{"formula": "Mg2Sc2Au2AgZn", "sg": "P-4m2, #115", "case": "neutral Au vacancy (V(Au)) (site 2 of 2), 32 atoms per supercell", "xc": "r2SCAN", "average outward breathing displacement of the defect's nearest neighbours [angstrom]": -0.024, "maximum host-atom displacement Δr_max [angstrom]": 0.040}
{"formula": "Fe2PdMn6", "sg": "C2/m, #12", "xc": "PBEsol", "remark": "not the ground state; doubtful", "formation energy [eV atom⁻¹]": 0.05}
{"formula": "Pd13In3", "sg": "Amm2", "case": "neutral Pd vacancy (site 5 of 7), 32-atom cell", "xc": "HISS", "near-Fermi-level density of states (DOS, window half-width ≈ 0.4 eV) [states/eV per atom]": 0.380}
{"formula": "Sr2ZnS3", "sg": "Pnma, #62", "case": "Cd-on-Zn substitution (Cd(Zn)), 1 out of 8", "xc": "PBEsol", "energy of substitution [eV]": 0.54}
{"formula": "GdMnSi", "sg": "P4/nmm, #129", "xc": "PBEsol+DMFT", "remark": "4f levels left out", "theoretical band gap [eV]": 0.00}
{"formula": "Fr2SnI4", "case": "(100) thin film, thickness t ≈ 9 Å (ordered-cell indices), Cl substitution at the outermost I sites", "xc": "PBEsol", "nearest-neighbor distance averaged over all atoms [angstrom]": 3.207, "geometric thickness (center to center of the outermost atoms) [angstrom]": 5.870, "minimum distance d_min from a substitution site to any atom in the rest of the slab [angstrom]": 2.774}
{"formula": "BaSrMgAs2", "sg": "Cmc21", "case": "(010) surface, 17.3 Å film", "xc": "GW (G₀W₀@r²SCAN)", "theoretical smallest valence-to-conduction band gap at the same k-point [eV]": 1.791}
{"formula": "Sc4Ag2InAl", "sg": "R-3m", "case": "neutral Sc vacancy (next to 4 Ag, 1 Al, 3 In and 6 Sc), 32-atom cell, from the pure elements", "xc": "MACE-MPA-0 (machine-learned potential)", "energy of formation [eV]": 1.86}
{"formula": "Li2WF6", "sg": "P-31m", "xc": "SCAN+rVV10", "near-Fermi-level density of states (DOS, window half-width ≈ 0.4 eV) [states/eV per atom]": 0.859}
{"formula": "Na2TiNi2S4", "sg": "P-1, #2", "case": "Pt-on-Ni substitution (Pt(Ni)), 1 out of 6", "xc": "PBEsol", "a-axis lattice constant [angstrom]": 3.471, "unit cell dimension b [angstrom]": 6.881, "unit-cell parameter c [angstrom]": 6.944, "average distance from the dopant site to its 6 nearest neighbors [angstrom]": 2.487, "relative change in volume per atom [%]": 2.220}
{"formula": "Hf5Te4 (101) surface", "sg": "I4/m, #87", "case": "14.1 Å slab", "xc": "HSEsol", "near-Fermi-level density of states (DOS, window half-width ≈ 0.2 eV) [states/eV per atom]": 0.458}
{"formula": "Hf3ZrTiSe9Cl", "case": "two-dimensional crystal, middle one of the dopant pairs", "xc": "PET-OMAD-S (machine-learned potential)", "remark": "doubtful", "pairwise interaction energy ΔE_int (positive = repulsive) [eV]": 0.313}